Computed values

Cd6 S2 Se3 Te1 (P31m, #157) by PBEsol -> C13 38.04 GPa, C33 84.28 GPa, C44 13.25 GPa, Hill-averaged Poisson ratio 0.367, aggregate compressional wave velocity VP 3.653 km s⁻¹, polycrystalline transverse sound velocity 1.676 km s⁻¹
CdZn2SeTe2 (I-4m2) by PBEsol -> C13 42.15 GPa, C33 68.19 GPa, C44 26.44 GPa, Hill-averaged Poisson ratio 0.324, aggregate compressional wave velocity VP 3.681 km s⁻¹, polycrystalline transverse sound velocity 1.879 km s⁻¹
Ba1 Bi1 H1 Mg1 (P4/nmm, #129) by PBEsol -> C13 22.99 GPa, C33 35.40 GPa, C44 30.78 GPa, Hill-averaged Poisson ratio 0.213, aggregate compressional wave velocity VP 3.263 km s⁻¹, polycrystalline transverse sound velocity 1.970 km s⁻¹
Ba1 H1 In1 Sn1 (P3m1, #156) by PBEsol -> C13 20.37 GPa, C33 40.96 GPa, C44 31.01 GPa, Hill-averaged Poisson ratio 0.203
RhMn3Se8 (P-3m1) by rVV10 -> C13 30.87 GPa, C33 49.21 GPa, C44 14.94 GPa, frequency of the highest optical mode at Γ in the computed cell 262.9 cm-1, maximum site-projected spin moment 2.986 Bohr magnetons, Hill-averaged Poisson ratio 0.316
Zn2SeTe (I-42d) by PBEsol -> C13 46.02 GPa, C33 79.15 GPa, C44 35.91 GPa, Hill-averaged Poisson ratio 0.300, aggregate compressional wave velocity VP 4.055 km s⁻¹, polycrystalline transverse sound velocity 2.167 km s⁻¹
Co1 Si2 Ta1 Zr1 (I-4m2, #119) by PBEsol -> C13 129.4 GPa, C33 290.4 GPa, C44 41.04 GPa, maximum site-projected spin moment 1.053 Bohr magnetons, Hill-averaged Poisson ratio 0.359, aggregate compressional wave velocity VP 5.436 km s⁻¹
Ga2 Ge3 N8 Zn3 (P-4, #81) by PBEsol -> C13 144.2 GPa, C33 251.7 GPa, C44 138.3 GPa, Hill-averaged Poisson ratio 0.273